First-principles data

wurtzite GaN with Sc on 16.7% of the cation sites, with the dopants confined to every second basal plane (stress-free, Ga40Sc8N48 cell, uniform polarization reversal through the layered hexagonal structure) was studied in PBEsol (remark: not checked against measurements), where its ΔE$_{sw}$ (switching barrier) equals 324.3 meV per formula unit and its energy of the switched state referenced to the as-built state, dopants staying on the same sites equals 0.2 meV per formula unit.

Within LDA, gadolinium- and scandium-doped Pca2_1 Hf$_{0.5}$Zr$_{0.5}$O$_{2}$ with the two dopants on 3.12% and 3.12% of the cation sites respectively and 1.56% of the O sites vacant for charge compensation (stress-free, one quasi-random Hf15Zr15GdScO63 cell, uniform polarization reversal through the tetragonal structure) (remark: not checked against measurements) is found to have a ΔE$_{sw}$ (switching barrier) of 36.9 meV per formula unit, an energy of the switched state referenced to the as-built state, dopants staying on the same sites of 12.4 meV per formula unit and a P$_{s}$ along c (ΔP/2) of 50.8 μC/cm2.